DFT results

compound, theory, remark, result
"H (isolated adatom) on TaN (cubic phase, bare (100) surface, distorted)", r2SCAN+rVV10, "this method missed its lab check on barriers; the program warned about an electronic state; the slab's magnetism may be an artefact; a soft, vacancy-free slab, unlike the real crystal", hopping diffusion barrier in the second easiest direction 0.773 eV
a single Cr adatom on bare InAs(110), PBEsol, "the same calculation in r2SCAN+rVV10 missed its lab check on barriers; the adatom is metastable, as it's lower once it enters or rearranges the surface; it may sink or react before it hops; it lies within the top layers, so is no ordinary adatom; the saddle lies beneath the surface", hopping diffusion barrier in the second easiest direction 0.569 eV
isolated Y adatom on clean anatase TiO2(101), PBEsol, "the same calculation in r2SCAN+rVV10 missed its lab check on barriers; the adatom is metastable, as it's lower once it enters or rearranges the surface; it may sink or react before it hops; the saddle lies beneath the surface", hopping diffusion barrier in the second easiest direction 2.744 eV
one W adatom on strained Cu(110) (εxx = εyy = +3%), RPBE, "not checked against measurements; the adatom is metastable, as it's lower once it enters or rearranges the surface; functionals disagree on its spin", hopping diffusion barrier in the second easiest direction 1.558 eV; barrier for exchange with a surface atom 0.094 eV
single Ru adatom on Ta(110) with 0.25 ML Mg substituted into the top layer, PBEsol, "not checked against measurements; the search for paths was incomplete; the adatom is metastable, as it's lower once it enters or rearranges the surface; a saddle lies slightly off the traced path; the added element's arrangement is assumed", hopping diffusion barrier in the second easiest direction 1.883 eV; barrier for exchange with a surface atom 0.982 eV
a single Ag adatom on bare GaAs(110), r2SCAN+rVV10, this method missed its lab check on barriers, hopping diffusion barrier in the second easiest direction 0.879 eV